HSE gives Ba25F54Sn (P1, triclinic) a calculated band gap of 6.8 eV.
HSE gives O9Ta2Th2 (C222_1, orthorhombic) a calculated band gap of 5.0 eV.
HSE predicts that O4SrTlV (P2_12_12_1, orthorhombic) has a calculated band gap of 4.3 eV.
HSE06+D3 predicts that cesium tetrathiotungstate (Cs2WS4) (Pnma, orthorhombic) has a calculated band gap of 3.0 eV.